crystal  symmetry  case  lab value  theory  remark  result
Sn₂CGe  P3m1  -  -  PET-MAD-S 1.6 (machine-learned potential)  -  cell volume per atom 21.8 A^3/atom
ScAgO2  P63/mmc  -  -  MS2  -  cell volume per atom 13.8 A^3/atom
Ge₃Te₄  R3̄m  -  -  vdW-DF3-opt1  -  calculated energy band gap 0.00 eV
GeTe  P3m1  -  GeTe (rhombohedral, R3m): highest zone-centre phonon = 140 cm⁻¹ (A1 mode, Raman)  rVV10  without LO-TO splitting  highest-frequency Γ mode without LO–TO splitting 188 cm⁻¹
RuCo2Ga  Fm-3m  -  -  HSE06  -  electronic density of states near the Fermi level (within about 0.2 eV) 0.282 states/eV per atom; spin polarization near the Fermi level -2.61 %; G_VRH 81.08 GPa; E_VRH 206.8 GPa; stiffness matrix element C11 209.9 GPa; stiffness matrix element C12 125.2 GPa
Sc₃In₂AgSe₈  R3m  -  -  PBEsol  without LO-TO splitting  highest-frequency Γ mode without LO–TO splitting 285 cm⁻¹
InAlN₂  R3̄m  +3.6% biaxial strain in (0001), no Poisson relaxation  Al0.5In0.5N (alloy, wurtzite, P63mc): optical gap = 2.56 eV (film, sputtered on sapphire, degenerate n-type 10^20-10^21 cm-3, Burstein-Moss shifted)  WC  -  calculated energy band gap 1.25 eV
Zr2Co  I4/mmm  -  -  PBEsol  -  electronic density of states near the Fermi level (within about 0.2 eV) 1.082 states/eV per atom; mean Fermi speed 2.901 10⁵ m/s; spin polarization near the Fermi level -12.65 %; G_VRH 43.73 GPa; E_VRH 117.9 GPa; stiffness matrix element C11 211.3 GPa
rhombohedral LaFeO₃  -  uniaxially strained by -3% along [0001], zero transverse strain  unstrained LaFeO3 (orthorhombic perovskite, Pnma): saturation moment per atom = 0.0088 μB (single crystal, in a saturating field, weak ferromagnetic moment of canted antiferromagnet)  HSE12  -  magnetic moment per atom 1.00 μ_B/atom
InGaScP₃  P6₃mc  same cell size and shape as InGaAlP₃  -  HSE06  -  calculated minimum vertical band gap 1.927 eV
Cd3Se2Te  P3m1  -  -  r²SCAN+SOC  -  calculated energy band gap 0.31 eV
CaMg₃Ta₂N₆  P1  -  -  LDA  doubtful  hole effective mass mh* harmonically averaged over directions 2.117 m_e